Formula; Symmetry; System; Functional; In magnetic moment [μ_B]
cobalt metal (Co); Fm-3m, #225; In impurity on the (111) surface, (332) vicinal, no reconstruction, step B (close-packed, triangular microfacet), 11.3 Å terraces, In_ad on the terrace (fcc hollow), 1 In/7.3 Å of step; r2SCAN+rVV10 on rescaled PBEsol geometries; 0.2